{"formula": "H-Si(111) with one Si-H bond on each topmost Si atom", "case": "recoil ejection of SiH from the surface, one run with SiH recoiling as a unit at an initial 8.74 eV along the outward normal, bound to the surface by 3 Si–Si bonds, its Si starting 1.50 Å below the uppermost atom, 1.15 nm² supercell at 0 K", "xc": "r2SCAN molecular dynamics", "vertical displacement of SiH at 7.2 fs [angstrom]": 0.54, "vertical displacement of SiH at 15.06 fs [angstrom]": 1.05, "vertical displacement of SiH at 25.26 fs [angstrom]": 1.57, "vertical displacement of SiH at 37.77 fs [angstrom]": 2.02, "vertical displacement of SiH at 56.36 fs [angstrom]": 2.53, "vertical displacement of SiH at 79.9 fs [angstrom]": 3.01}